{"formula": "Nb4Mo", "sg": "I4/m", "case": "+0.5% biaxial strain in the (001) plane", "xc": "DFT (r2SCAN)", "density of states N(E) averaged over approximately E_F ± 0.2 eV [states/eV per atom]": 1.103, "E_strain [meV atom⁻¹]": 0.500, "avg. in-plane stress (+ = tension) [GPa]": 1.236}
{"formula": "Nb3Ni", "sg": "Pm-3n", "xc": "HISS", "density of states N(E) averaged over approximately E_F ± 0.2 eV [states/eV per atom]": 0.708, "Hill shear modulus [GPa]": 93.23, "isotropic Young's modulus in the Voigt–Reuss–Hill (VRH) scheme [GPa]": 242.9, "elastic constant C11 [GPa]": 401.0, "elastic constant C12 [GPa]": 107.0, "elastic constant C44 [GPa]": 68.14}
{"formula": "Ir5Ni", "sg": "P4/mmm, No. 123", "case": "biaxial ε_∥ = +1%, (110) plane", "xc": "DFT (r2SCAN)", "density of states N(E) averaged over approximately E_F ± 0.2 eV [states/eV per atom]": 0.986, "E_strain [meV atom⁻¹]": 5.000, "avg. in-plane stress (+ = tension) [GPa]": 5.718}
{"formula": "CsCl-type ruthenium monosilicide", "sg": "Pm-3m, No. 221", "case": "uniaxial ε_[111] = -3.6%, ε_⊥ = 0", "xc": "TASK", "density of states N(E) averaged over approximately E_F ± 0.2 eV [states/eV per atom]": 0.067}
{"formula": "BaNiSn3", "sg": "I4mm, No. 107", "case": "biaxial ε_∥ = +2%, (001) plane", "xc": "vdW-DF-cx", "density of states N(E) averaged over approximately E_F ± 0.2 eV [states/eV per atom]": 0.409, "E_strain [meV atom⁻¹]": 7.239, "avg. in-plane stress (+ = tension) [GPa]": 2.088}
{"formula": "delta-Pd2Al3", "case": "at a pressure of 1.5 GPa", "xc": "DFT (LDA)", "density of states N(E) averaged over approximately E_F ± 0.2 eV [states/eV per atom]": 0.225}
{"formula": "BaCuSn", "sg": "Imm2, No. 44", "case": "with the lattice vectors of BaAgSn", "xc": "DFT (r2SCAN)", "density of states N(E) averaged over approximately E_F ± 0.2 eV [states/eV per atom]": 0.220, "direction-averaged Drude plasma frequency [eV]": 1.599, "bulk resistivity × MFP, directional mean [10⁻¹⁶ Ω m²]": 87.04}
{"formula": "HfZrS3Te", "sg": "P3m1, No. 156", "case": "biaxial ε_∥ = +0.75%, (0001) plane", "xc": "rVV10", "density of states N(E) averaged over approximately E_F ± 0.2 eV [states/eV per atom]": 0.239, "E_strain [meV atom⁻¹]": 0.936, "avg. in-plane stress (+ = tension) [GPa]": 0.889}
{"formula": "V2CGa MAX phase", "xc": "SCAN", "density of states N(E) averaged over approximately E_F ± 0.2 eV [states/eV per atom]": 0.555}
{"formula": "Pd3In2", "sg": "I4/mmm, No. 139", "xc": "hybrid DFT (HSE06)", "density of states N(E) averaged over approximately E_F ± 0.2 eV [states/eV per atom]": 0.280}
{"formula": "ScZrTi2As2", "sg": "I4mm, No. 107", "xc": "TM", "density of states N(E) averaged over approximately E_F ± 0.2 eV [states/eV per atom]": 0.713}
{"formula": "CdHf3N4", "sg": "Pm-3m, No. 221", "xc": "DFT (r2SCAN)", "density of states N(E) averaged over approximately E_F ± 0.2 eV [states/eV per atom]": 0.155, "Hill shear modulus [GPa]": 155.2, "isotropic Young's modulus in the Voigt–Reuss–Hill (VRH) scheme [GPa]": 387.9, "elastic constant C11 [GPa]": 506.3, "elastic constant C12 [GPa]": 134.3, "elastic constant C44 [GPa]": 137.4}